Simulation summary

| Formula | Space group | System | Functional | Remark | Calculated energy gap [eV] | measured |
|---|---|---|---|---|---|---|
| TiMoSe4 | Cmm2 | - | rev-vdW-DF2 | - | 0.0 | - |
| ZrGeSiN4 | Imma | +0.5% (001) biaxial strain | HSE06 | - | 1.6 | - |
| Cu4Cd2Ge2SeSTe6 | Cm | +3% biaxial strain in the (001) plane | N12 | - | 0.0 | - |
| Co2PdFe4 | I4mm | -1.6% (110) biaxial strain | HSE06 | - | 0.0 | - |
| Mg2GeO4 | Fd-3m | at 7.5 GPa | HLE17 | - | 4.4 | Mg2GeO4 (spinel, Fd-3m): optical gap = 5.1 eV (film, spectroscopic ellipsometry) |
| XeF3 | P21/c | - | DD-RSH-CAM | - | 8.0 | - |
| Rh6MnCuGa8 | I4/mmm | - | N12 | - | 0.0 | - |
| C5H4N2O3Te2 | P-1 | - | r2SCAN+D3(BJ) | - | 2.1 | - |
| Zr4Pt2NiPd | Pm | +0.8% (001) biaxial strain | HSE06 | - | 0.0 | - |
| SrNiPb3 | I4mm | - | WC | - | 0.0 | - |
| Tl2CuCl2Br2 | I4/mmm | +2% biaxial strain in the (110) plane | OFR2 | - | 0.0 | - |
| LaO2 | P42/mnm | - | r²SCAN | doubtful: a missing or small moment may come from starting with too little spin, or none | 0.0 | - |
| RhCuAl3 | I4mm | - | HSE06 | - | 0.0 | - |
| MnGa2Al6 | P-62m | - | HSE06 | - | 0.0 | - |
| Sc3Pd2In4 | P-6 | - | HISS+SOC | - | 0.0 | - |
| Cs2SeCl2Br4 | I4/mmm | - | r2SCAN0 | - | 3.5 | - |